ZnTi2V2N3 (space group P63/mmc) by r²SCAN -> formation energy from the elements -1.36 eV atom⁻¹
(102)-oriented Co2AuTe4 surface (space group C2/m), spin polarisation off by r2SCAN+rVV10 -> electron work function 4.72 eV
(120)-oriented ScAlN2 surface (space group Pmc2_1) by r²SCAN -> surface energy γ 1.79 J/m²
MgBeSi2P4 (space group I-4) by r²SCAN -> magnetic moment per atom 0.00 μB per atom
KTbPdO3 (space group C2/m) by HSE06 (remark: 4f levels left out) -> computed smallest direct band-gap energy E_g,dir 2.77 eV
stannic carbonate (space group R-3), H in an interstitial position by r2SCAN+rVV10, against HSE06's band edges -> donor ionization energy ΔE_D from the conduction band edge 1.10 eV, acceptor ionization energy 3.97 eV, deepest defect level measured from the nearest band edge 1.10 eV, ΔE_form(H_i, q = +1) at the VBM -2.19 eV
Li3Ga14 (space group R3m) by r2SCAN+rVV10 -> V/N 19.5 Å3/atom
BaSm2Te4 (space group Pnma) by r2SCAN+rVV10 -> rigidity modulus 20 GPa, Young's modulus (Y) 52 GPa
BiSc6Se3 (space group P21/m), (001) surface by r²SCAN -> surface energy γ 0.87 J/m²
Ba4SnS5 (space group I4) by r2SCAN+rVV10 -> rigidity modulus 20 GPa, Young's modulus (Y) 53 GPa
Ba3Si6O9N4 (space group P3) by r²SCAN -> crystallographic density D_x 4.18 g/cm3, formation energy with respect to competing phases -14 meV per atom, cohesive energy 6.22 eV atom⁻¹
TaWTe4 (space group Pmn2_1) by r2SCAN+rVV10 -> magnetic moment per atom 0.00 μB per atom
monoclinic samarium orthoniobate by HSE06 -> crystallographic density D_x 6.60 g/cm3, formation energy with respect to competing phases -113 meV per atom
CsLuHgTe3 (space group Cmcm) by HSE06 -> computed energy band gap 1.67 eV
K2PdF5 (space group P4/mmm) by r2SCAN+rVV10 -> formation energy from the elements -2.35 eV atom⁻¹
Y6Ga2O (space group P2_1/c) by r²SCAN -> largest atomic magnetic moment 0.18 μB, saturation magnetisation μ_0M_s 0.21 T, unsigned degree of spin polarisation at E_F 92 %
(101)-oriented Tl2BiSbTe4 surface (space group P2/m) by r2SCAN+rVV10 -> surface energy γ 0.37 J/m²
Y7NbSi8O28 (space group P1) by r²SCAN (remark: the magnetic order is undecided) -> largest atomic magnetic moment 1.02 μB, saturation magnetisation μ_0M_s 0.04 T, energetic preference for ferromagnetism over the lowest-lying alternative ordering 0.0 meV per magnetic atom
MoCu3Si8P12 (space group P1) by r²SCAN -> incompressibility 103 GPa
EuGd2BeO5 (space group P21/c) by r2SCAN, with faces that a learned potential relaxed and DFT didn't -> 5 nm particle formation energy from slabs optimized with a machine learning potential rather than DFT -3.291 eV atom⁻¹
rock-salt PbSe (space group Fm-3m) by r2SCAN+rVV10 -> crystallographic density D_x 8.20 g/cm3, formation energy with respect to competing phases -357 meV per atom, cohesive energy 3.55 eV atom⁻¹; vs experiment: density = 8.3 g/cm³, cohesive energy = 523 kJ/mol, or 2.71 eV per atom (heats of formation)
Zr6Ni2N (space group C2/m) by r²SCAN -> crystallographic density D_x 6.96 g/cm3, formation energy with respect to competing phases 11 meV per atom, cohesive energy 6.02 eV atom⁻¹, density of states at the Fermi energy 0.73 per eV per atom
cerium(III) vanadium(III) oxide (space group Pnma) by r²SCAN -> formation energy from the elements -3.25 eV atom⁻¹
V25O32 (space group P1) by r2SCAN+U -> formation energy from the elements -2.36 eV atom⁻¹